First-principles data

formula & symmetry & system & theory & largest paramagnetic-state d-shell local moment at long times [μ_B] & maximum short-time (τ = 0) d-shell moment [μ_B] \\
\hline
elpasolite Rb2NaCrF6 & - & Cs_Rb, 1/6 substitution & PBEsol+DMFT & 2.931 & 3.013 \\
Ba1 Bi1 O6 Rh1 & No. 149 & - & PBEsol+DMFT & 1.265 & 1.828 \\